Ca2GeO4 (calcium orthogermanate) (space group P2_1/c) by DFT (r2SCAN) -> theoretical widest gap near the Fermi level 4.692 eV, theoretical gap between filled and empty levels 4.692 eV
HfSSe, neutral S_Se defect in a sheet, biaxial strain ε_∥ = +2.4%, cell size 36 atoms by DFT (PBE) (remark: doubtful) -> electron affinity 4.95 eV
SnCdAsP (space group I2_12_12_1) by DFT (PBE) -> density 5.044 g/cm³, mean distance to the nearest neighbour 2.597 Å, lattice constant a 6.054 Å, lattice constant b 6.121 Å, lattice constant c 11.97 Å, mean distance from As to its 4 nearest neighbours 2.661 Å
ordered InAs0.25P0.75 (space group Cm) by GFN1-xTB (tight binding) -> volume 26.9 Å³/atom
MnPd2Li (space group Fm-3m), (110) surface, 6.4 Å film by DFT (r2SCAN) (remark: doubtful: it includes the strain energy of another functional's geometry) -> surface energy 1.35 J/m2
orthorhombic CoMnSi(100) slab, 11.4 Å slab by DFT (PBE) -> work function 4.08 eV
BaSO3 (barium sulfite) (space group Pnma) by optB88-vdW -> electron effective mass 1.03 m_e
Ga3In3S2Se4 (space group Cm), ultrathin sheet, 2-layer by PBEsol+D3(BJ) (remark: doubtful) -> ionization potential 5.34 eV
MoWS3Te (space group P3m1), Cl_Te defect, 1 out of 4 by PBE+D3(BJ) -> substitution energy -0.37 eV
m-zirconium oxide(010) slab, 10.4 Å slab by DFT (r2SCAN) -> electron affinity 1.25 eV [experimental value: ZrO2 (phase not stated): electron affinity 2.07 eV]
BiSb3Se6, ultrathin sheet by DFT (r2SCAN) -> ionization potential 5.74 eV
ordered Ga0.5Al0.5P(11-20) slab (space group R3m), 7.7 Å slab by RPBE -> ionization potential 5.54 eV